Computed values

monoclinic CsRbSc2Se4 (space group C2/m) was studied in DFT (PBE), where its calculated band gap equals 1.38 eV.
monoclinic ordered Hf0.25Ti0.75O2 (space group P2) (+1% uniaxial strain along [001]) was studied in DFT-LDA, where its calculated band gap equals 2.62 eV.
Within r2SCAN meta-GGA, trigonal O2Ti (space group P3_221) is found to have a calculated band gap of 3.90 eV. As measured, O2Ti (phase not stated) has a band gap of 3.2 eV (pure).
monoclinic BrMn2P (space group Cm) (+2% uniaxial strain along [100]) was studied in DFT (PBE), where its calculated band gap equals 0.00 eV.
Within HSE06@PBE, a sheet of WSe2 is found to have a calculated band gap of 2.19 eV.
anti-NiAs-type NNb was studied in PW91, where its calculated band gap equals 0.00 eV. As measured, NNb (phase not stated) has a band gap of 0 eV (a metal, no gap).
Within WC, rhombohedral ordered Mg0.75Zn0.25O (space group R-3m) is found to have a calculated band gap of 3.29 eV.
monoclinic GeSi5 (space group Cm) (+2.4% biaxial strain in the (001) plane) was studied in PBE0@PBE, where its calculated band gap equals 1.55 eV.
Within HSE03, hexagonal SSeV (space group P-6m2) is found to have a calculated band gap of 0.00 eV.
Within HSE06 hybrid DFT, tetragonal PbTiO3 (space group P4mm) (-3.6% biaxial strain in the (001) plane, other dimensions held) is found to have a calculated band gap of 2.68 eV.
A sheet of WSSe (-1.6% biaxial strain in its plane) was studied in PBE0@PBE, where its calculated band gap equals 2.92 eV.
monoclinic GeN2OSi (space group Cm) was studied in DFT (PBEsol), where its calculated band gap equals 3.55 eV.